Computed values

compound; case; method; remark; non-dissociative adsorption energy (negative if bound) [eV]
bare Ru(0001); "tris(acetylacetonato)rhodium adsorbed on a full inhibitor layer of (dimethylamino)trimethylsilane (bound by SiMe3(NMe2) → SiC5H14N* + ½ H2; 1.9 per nm²), less one molecule per cell,, 1.57 nm² cell"; r2SCAN+rVV10; not checked against measurements; -2.10
Cl-terminated Si0.5Ge0.5(100)-(2×1) (one Cl per dimer atom); GeCl4 adsorbed, 1.22 nm² surface unit cell; r2SCAN+rVV10; "not checked against measurements; one random arrangement of the alloy"; -0.30
non-crystalline Al2O3 with 7.2 surface OH groups per square nanometer; "MoCl5 adsorbed on a full inhibitor layer of CF3COOH (bound by CF3COOH + OH* → C2O2F3* + H2O; 3.6 per nm²), less one molecule per cell,, 1.11 nm² surface unit cell"; rev-vdW-DF2//r2SCAN+rVV10; "not checked against measurements; one patch of a glass that a learned potential made; the slab has a lower form"; -0.98
pristine Cu(111); "(cyclopentadienyl)tris(dimethylamido)hafnium adsorbed on a full inhibitor layer of isopropanol (bound by iPrOH → C3H7O* + ½ H2; 3.4 per nm²), less one molecule per cell,, 1.48 nm² surface unit cell"; optB88-vdW//r2SCAN+rVV10; not checked against measurements; -1.28
clean (100) surface of TiN; "bis(acetylacetonato)dicarbonylruthenium adsorbed on a full inhibitor layer of aniline (bound by aniline → C6H6N* + ½ H2; 4.5 per nm²), less one molecule per cell,, 1.78 nm² surface unit cell"; r2SCAN+rVV10; not checked against measurements; -0.86
pristine Pt(111); "H2O adsorbed on a full inhibitor layer of butanethiol (bound by BuSH → C4H9S* + ½ H2; 5.4 per nm²), 1.67 nm² surface unit cell"; rev-vdW-DF2//r2SCAN+rVV10; "r2SCAN+rVV10 missed its lab check on layers' densities and losses; the reference surface relaxed to a lower form"; -0.16
non-crystalline HfO2 with 6.7 surface OH groups per square nanometer; "diethylzinc adsorbed on a full inhibitor layer of butanethiol (bound by BuSH + OH* → C4H9S* + H2O; 3.3 per nm²), 1.19 nm² surface unit cell"; ωB97M-V//r2SCAN+rVV10; "not checked against measurements; one patch of a glass that a learned potential made"; -0.78
non-crystalline SiO2 with 4.1 surface OH groups per square nanometer; "H2O adsorbed on a full inhibitor layer of butyltrihydroxysilane (bound by Si(nBu)(OH)3 + H* → SiC4H11O2* + H2O; 2.8 per nm²), 1.45 nm² surface unit cell"; rev-vdW-DF2//r2SCAN+rVV10; "r2SCAN+rVV10 missed its lab check on layers' densities and losses; one patch of a glass that a learned potential made; the slab has a lower form"; -0.75
pristine Mo(110); "MoF6 adsorbed on a full inhibitor layer of butylphosphonic acid (bound by BuPO3H2 → PC4H10O3* + ½ H2; 5.9 per nm²), 1.54 nm² surface unit cell"; r2SCAN+rVV10; "not checked against measurements; the adsorbed precursor is ionized, so this holds only at about one per cell"; -1.52
Ge(100)-(2×1):H with one H per dimer atom; tetrakis(dimethylamido)hafnium adsorbed, 1.28 nm² surface unit cell; HSE06-D3(BJ)//r2SCAN+rVV10; not checked against measurements; -0.85
a-Si3N4 with an areal density of 4.3 per nm² for NH2 and 4.3 per nm² for NH; "Mo(CO)6 adsorbed on a full inhibitor layer of octylphosphonic acid (bound by OctPO3H2 + NH2* → PC8H18O3* + NH3; 4.3 per nm²), less one molecule per cell,, 1.16 nm² surface unit cell"; ωB97M-V//r2SCAN+rVV10; "not checked against measurements; one patch of a glass that a learned potential made; the reference layer relaxed to a lower form; the slab has a lower form"; -0.54
pristine Co(0001); "bis(ethylcyclopentadienyl)ruthenium adsorbed on a full inhibitor layer of trimethoxy(propyl)silane (bound by Si(nPr)(OMe)3 → SiC6H15O3* + ½ H2; 1.4 per nm²), 1.47 nm² surface unit cell"; rev-vdW-DF2//r2SCAN+rVV10; "not checked against measurements; the inhibitors move aside, over an unknown barrier"; -0.78
pristine W(110); "HfCl4 adsorbed on a full inhibitor layer of benzenethiol (bound by PhSH → C6H5S* + ½ H2; 2.0 per nm²), 1.48 nm² surface unit cell"; rev-vdW-DF2//r2SCAN+rVV10; not checked against measurements; -0.64
hexagonal-phase La2O3(0001) hydroxylated to 10.0 OH groups/nm²; "tetrakis(dimethylamido)hafnium adsorbed on a full inhibitor layer of butanethiol (bound by BuSH + OH* → C4H9S* + H2O; 5.8 per nm²), less one molecule per cell,, 1.20 nm² surface unit cell"; HSE06-D3(BJ)//r2SCAN+rVV10; "not checked against measurements; the slab has a lower form; the surface has many forms, and lower ones may exist"; -0.74